Computed values

double perovskite OsZnBa2O6, neutral V_{O}, O-rich limit
functional: r2SCAN
formation energy: 3.16 eV

TaAlO4 (space group C2/m), neutral V_{O}, under O-rich conditions, 4i site with fractional coordinates 0.36, 0, 0.3
functional: r2SCAN
formation energy: 6.44 eV

In8SbAs7 (space group F-43m), neutral In vacancy, site 16e at 0.13 0.13 0.13, In-rich
functional: r²SCAN+rVV10
formation energy: 3.10 eV

Ir3Si5 (space group P21/c), neutral V_{Si}, 4e (0.35, 0.56, 0.51), Si-rich environment
functional: r2SCAN
formation energy: 2.63 eV

Ag6GeO8S (space group I41/amd), neutral V_{S}, S-rich limit
functional: r2SCAN
formation energy: 8.53 eV

RhTi2 (space group I4/mmm), neutral V_{Ti}, Ti-rich limit
functional: r2SCAN
remark: ends as Rh on Ti's site beside a vacancy of Rh
formation energy: 2.86 eV

La3B2N4 (space group Immm), neutral V_{B}, B-rich limit
functional: r2SCAN
formation energy: 3.12 eV

SnPbTe2 (space group R-3m), neutral V_{Pb}, Pb-rich limit
functional: r²SCAN+rVV10
formation energy: 1.12 eV

Ni2ScSi2 (space group I4/mmm), neutral V_{Sc}, Sc-rich limit
functional: r2SCAN
formation energy: 4.28 eV

NiVSi (space group Pnma), neutral Vac_{V}, V-rich limit
functional: r2SCAN
formation energy: 2.32 eV

Hf3GeO8 (space group I-42m), neutral V_{O}, under O-rich conditions, 8i site with fractional coordinates 0.21, 0.21, 0.41
functional: r2SCAN
formation energy: 4.41 eV

filled skutterudite Fe4LaP12, neutral V_{La}, La-rich limit
functional: r2SCAN
formation energy: 5.52 eV

Zn2SnGeAs4 (space group I-4), neutral Ge vacancy, Ge-rich
functional: r2SCAN
remark: ends as As on Ge's site beside a vacancy of As
formation energy: 1.78 eV

BiGaTeO6 (space group P312), neutral Bi vacancy, Bi-rich
functional: r2SCAN
formation energy: 8.20 eV

Cu2FeGeSe4 (space group I-42m), neutral Cu vacancy, Cu-rich
functional: r2SCAN
formation energy: 0.36 eV

Sc2GeO5 (space group C2/c), neutral V_{O}, Wyckoff site 8f, x = 0.03, y = 0.31, z = 0.55, O-rich chemical potential
functional: r2SCAN
formation energy: 4.20 eV

Fe2BP3O12 (space group P63/m), neutral Fe vacancy, Fe-rich
functional: r²SCAN+U
formation energy: 9.84 eV

Ir4Sr7O19 (space group P-1), neutral V_{O}, under O-rich conditions, 2i site with fractional coordinates 0.18, 0.4, 0.11
functional: r2SCAN
formation energy: 2.03 eV

Tc3Th8Te4S (space group R-3m), neutral V_{S}, S-rich limit
functional: r²SCAN+rVV10
formation energy: 4.61 eV

Ga3Co (space group P42/mnm), neutral V_{Ga}, 4c position, (x, y, z) = (0, 0.5, 0), gallium-rich environment
functional: r2SCAN
formation energy: 0.53 eV

alpha-WSnO4, neutral V_{Sn}, Sn-rich limit
functional: r2SCAN
formation energy: 3.12 eV

Ba2Sb3 (space group P21/c), neutral V_{Sb}, 4e (0.41, 0.71, 0.67), Sb-rich environment
functional: r²SCAN+rVV10
formation energy: 1.33 eV

beta-TaLi3O4 (space group C2/c), neutral V_{Li}, Wyckoff site 8f, x = 0.19, y = 0.12, z = 0.89, Li-rich chemical potential
functional: r2SCAN
formation energy: 5.29 eV

Y2CuS2O14Te2 (space group P-1), neutral V_{Te}, Te-rich limit
functional: r2SCAN
formation energy: 6.24 eV